Computed values

r2SCAN run on CuHg2GaTe4 in I-42m finished: average volume per atom = 31 A^3/atom
OFR2 run on Sc2InN3 in P4/nmm (remark: doubtful: it includes the strain energy of another functional's geometry) finished: E_f = -1.4 eV atom⁻¹
optB86b-vdW run on Ti2Ga in Cmcm, point defect Hf_Ti (next to 6 Ga and 6 Ti), 12.5% Hf finished: density of states within about 0.4 eV of the Fermi energy = 1.011 states/eV per atom
PBEsol run on Hf2TiRh3(101) in P4/mmm, 8.8 Å film finished: surface energy per unit area = 2.3 J m⁻²
HSE12s run on Sr2RuCoSi2 in P-4m2 finished: density of states within about 0.4 eV of the Fermi energy = 0.437 states/eV per atom
HSE06 run on KLiZnTe2 in I-4m2, neutral point defect Li_i, 25-atom cell finished: calculated largest spacing between adjacent energy levels near the Fermi level = 2.092 eV, calculated electronic gap between occupied and empty levels = 0.000 eV
MACE-MPA-0 (machine-learned potential) run on MgPt4Pd4 in I4/mmm finished: lowest q = 0 optical phonon frequency ν_opt (minus sign if imaginary) = 82.66 1/cm
r2SCAN run on Ba3SrSe3Te in Immm finished: E_f = -2.3 eV atom⁻¹